ErBi2O4Cl (102) (P4/mmm), top layer O, then O and Bi, from the bulk band edges | HSE06 (remark: 4f levels left out) | VBM depth below vacuum 6.43 eV
SrSnS3 (100) (Pnma), top layer S, then Sr, from the bulk band edges | HSE06 | VBM depth below vacuum 6.44 eV
Sr6GeO8 (100) (Fm-3m), top layer Sr2GeO4, then O, from the bulk band edges | r²SCAN | VBM depth below vacuum 4.10 eV
Bi3RuO7 (111) (C2221), top layer O, then O, 2 Bi (out of Bi2O) and O, from the bulk band edges | r²SCAN | VBM depth below vacuum 4.78 eV
Ca2MnVO6 (12-1) (P21/m), top layer half a plane of O, then half a plane of O and O, from the bulk band edges | r2SCAN+U | VBM depth below vacuum 5.88 eV
CdZn4Te4Se (Imm2), (152) surface, ending in CdSe over Zn4Te4, from the bulk band edges | r2SCAN+rVV10 | VBM depth below vacuum 5.44 eV
Ga3BN4 (Cm), (010) surface, ending in Ga3BN4 over Ga3BN4, from the bulk band edges | r²SCAN | VBM depth below vacuum 5.49 eV
PdSi3P4 (102) (I-42m), top layer PdSi3P4, then PdSi3P4, from the bulk band edges | r²SCAN | VBM depth below vacuum 5.40 eV
MgNi2O4 (I41/a), (101) surface, ending in half a plane of Ni over Mg, from the bulk band edges | r²SCAN | VBM depth below vacuum 3.76 eV
SrRh2F11 (110) (I4/mcm), top layer RhF4, then F, from the bulk band edges | r²SCAN | VBM depth below vacuum 6.28 eV
InSb2S4Cl (20-1) (C2/m), top layer half a plane of S, then Sb2Cl, from the bulk band edges | HSE06 | VBM depth below vacuum 6.11 eV
MgHg2S3 (110) (Cmc21), top layer HgS, then HgS, from the bulk band edges | r2SCAN+rVV10 | VBM depth below vacuum 5.54 eV